First-principles data

W4STe7 in Cm, neutral W monovacancy (site 2 of 4), relative to the pure elements, supercell of 24 atoms / HSE06 (remark: doubtful: it includes the strain energy of another functional's geometry) / ΔEf 2.9 eV
La8Ir3Te4Se in R-3m, neutral La monovacancy (next to 3 Ir and 3 Te), relative to the pure elements, supercell of 32 atoms / r2SCAN / ΔEf 4.2 eV